First-principles data

Task: estimate the r²SCAN result for AlBiTe₃ in P2₁/m.
Answer: effective mass of electrons 0.24 m₀

Task: estimate the r²SCAN result for RbKMn2Cl6 in Cmmm (remark: doubtful).
Answer: effective mass of electrons 1.27 m₀

Task: estimate the r2SCAN+D3(BJ) result for Bi₃SbSe₈ in P1.
Answer: effective mass of electrons 0.19 m₀

Task: estimate the HISS result for TlLi₂I₂Cl in I4̄2m.
Answer: effective mass of electrons 0.47 m₀

Task: estimate the r²SCAN result for Pb₂Cd₂Rb₃Cs in Pm.
Answer: effective mass of electrons 0.36 m₀

Q: What does GGA-PBEsol give for Zn₃SeTe₂ in Cc?
A: The effective mass of electrons is 0.08 m₀.

Task: estimate the GGA-PBEsol result for Sr₃AsBi in Pmmn.
Answer: effective mass of electrons 0.11 m₀

Q: What does r²SCAN give for InRbP in C2/m?
A: The effective mass of electrons is 0.34 m₀.